Computed values

Within ωB97X-D3(BJ), gaseous Ge(SiH3)3 (name: tris(silyl)germanium) is found to have a Hirshfeld partial charge on germanium of 0.01 e, a Hirshfeld charge on each silyl ligand of 0.00 e, an unpaired spin population on germanium from Hirshfeld analysis of 0.70 and a Hirshfeld spin population on each silyl ligand of 0.10.

Within DFT (PBEsol), WCoB [Pnma] (r2SCAN structure, axes b < a < c) is found to have a product of bulk resistivity and electron mean free path for current along a, with constant mean free path of 48.9 ×10⁻¹⁶ Ω m², a ρλ along the b axis at constant λ of 27.3 ×10⁻¹⁶ Ω m², a resistivity–mean free path product for transport along c, constant-λ approximation of 48.4 ×10⁻¹⁶ Ω m² and a resistivity-mean free path product ρλ in the constant-λ approximation (from the orientationally averaged conductivity) of 38.6 ×10⁻¹⁶ Ω m².

AlClI2 adsorbed on the Al/Rh-terminated RhAl(110) surface was studied in optB88-vdW//rev-vdW-DF2 (remark: the same calculation in rev-vdW-DF2 missed its lab check on binding energies; a pose with a barely broken bond is lower; some starts fell apart, so it may be short-lived), where its harmonic free energy of adsorption at 10 Pa and 200 °C equals -1.19 eV, its harmonic free energy of adsorption at 10 Pa and 300 °C equals -0.92 eV and its harmonic free energy of adsorption at 10 Pa and 400 °C equals -0.66 eV.

an interstitial H2 molecule in amorphous Ga-Zn oxide (Ga:Zn = 5:1) was studied in HSE06 (relaxed in HSE06) (remark: a learned potential made the glass; not checked against measurements), where its standard deviation over void-adjacent sites of the lowest single-step barrier for H2 dissociation into a metal-bound H and a hydroxyl in charge state 0 equals 0.20 eV and its standard deviation across sites next to voids of the minimum single-jump diffusion barrier of H2 (q = 0) equals 0.48 eV.